Calculated properties

Compound & Symmetry & Method & Remark & net spin moment [μ_B/atom] \\
\hline
Ba4TiBi4 & P-43n & r2SCAN+rVV10 & - & 0.00 \\
Ba3Ca2Bi3 & P63/mcm & r2SCAN+rVV10 & - & 0.12 \\
ZnInO(PO4) & Pnnm & r2SCAN+rVV10 & - & 0.00 \\
LaMnSbO6 & P312 & r2SCAN+U & - & 0.00 \\
zinc tungstate (ZnWO4) & P2/c & r2SCAN meta-GGA & - & 0.00 \\
Pt12AlSn8Sb3Te12 & P1 & r2SCAN+rVV10 & - & 0.00 \\
CaNi2O4 & Pbcm & HSE06 hybrid DFT & the magnetic order is undecided & 0.00 \\
Ni11Ge3S2 & I4/mmm & r2SCAN+rVV10 & the magnetic order is undecided & 0.00 \\
Al2(CO3)3 & P63/m & r2SCAN+rVV10 & - & 0.00 \\
chalcopyrite lithium indium diselenide & - & HSE06+D3 & - & 0.00 \\
TiSn3Ge4O12 & R-3 & r2SCAN meta-GGA & - & 0.00 \\
MgBeSc2O5 & Pbam & r2SCAN meta-GGA & - & 0.00 \\
MoIr5Pt3 & P42/mcm & r2SCAN meta-GGA & - & 0.00 \\
MnCoSn4 & I422 & r2SCAN meta-GGA & - & 0.00 \\
TaNi4Be & P4/nmm & r2SCAN meta-GGA & - & 0.00 \\
magnesium tetrafluoroborate (Mg(BF4)2) & C2/m & r2SCAN+rVV10 & - & 0.00 \\
LiWIn26P26 & Cm & r2SCAN meta-GGA & - & 0.00 \\
Ca3HfSnO7 & Cc & r2SCAN meta-GGA & - & 0.00 \\
Cu3HfTa3O12 & R3 & r2SCAN meta-GGA & the magnetic order is undecided & 0.11 \\
sodium pyrosulfate (Na2S2O7) & P-1 & r2SCAN meta-GGA & - & 0.00 \\
Ga3Sb17 & Cm & r2SCAN+rVV10 & - & 0.00 \\
TiSn4O6 & P-421c & r2SCAN meta-GGA & - & 0.00 \\
Li2CaOS & P63/mmc & r2SCAN+rVV10 & - & 0.00 \\
WCoP & Pnma & r2SCAN+rVV10 & - & 0.00 \\
Y2NiRhBi2 & P-4m2 & r2SCAN meta-GGA & - & 0.00 \\
CrRhO3 & Pna21 & HSE06 hybrid DFT & - & 0.60 \\
RbTlPdI4 & P4/mmm & vdW-DF-cx & - & 0.00 \\
perovskite-type rubidium niobate & Amm2 & r2SCAN meta-GGA & - & 0.00 \\
SrVSi2O6 & C2/c & r2SCAN meta-GGA & - & 0.00 \\
ordered ZrGe0.5Si0.5Te & P-4m2 & r2SCAN meta-GGA & - & 0.00 \\
Hf12CdPbGe4C6 & P-6 & r2SCAN meta-GGA & - & 0.00 \\
Sc2NF & P63/mmc & r2SCAN meta-GGA & - & 0.00 \\